With LDA on r2SCAN+rVV10 geometries, we obtain for Ce in place of Hf at the 180° domain wall on (100) in polar orthorhombic (Pca21) HfO2 (with the tetragonal pattern reversed and the polar layers in register, charge 0, defect at (0, 0, 0) of the non-polar parent's cell, one defect per 51 Å² of wall, wall moving with oxygen crossing the cation plane) (remark: not checked against measurements) a domain-wall step barrier through the defect, easier direction of 0.013 eV, a harder-direction activation barrier for a domain-wall step across the defect of 0.236 eV, an overall migration barrier of the domain wall past the defect in the easier direction of 0.387 eV, a highest overall energy barrier for domain-wall motion past the defect in the harder direction of 0.423 eV and an E_b of the pristine domain wall (same wall area) of 0.124 eV.